Calculated properties

At the r2SCAN meta-GGA level, BaPt2In2 (space group C2/c) shows a volume of 25.8 Å³/atom.
According to r2SCAN+rVV10, CsSbH2Cl8 (space group P-1) has a field gradient Vzz (Cs) of 2.43 ×10²¹ V/m², a field gradient's asymmetry (Cs) of 0.67, a quadrupole coupling size (Cs) of 0.202 MHz, a highest NQR line (Cs) of 0.041 MHz, a field gradient Vzz (Sb) of 3.01 ×10²¹ V/m² and a field gradient's asymmetry (Sb) of 0.97.
At the r2SCAN meta-GGA level, MgTi4Ni5 (space group P4/mmm) shows a volume of 13.6 Å³/atom.
At the HSE06 hybrid DFT level, TlMnMoF6 (space group P-31c) shows a calculated band gap of 4.03 eV.